Computed values

1. Ca₄GeN₄ (space group P2₁/c), Al incorporated on the Ge sublattice (AlGe), 1/4 substitution: MACE-MPA-0 (machine-learned potential) substitution energy -1.23 eV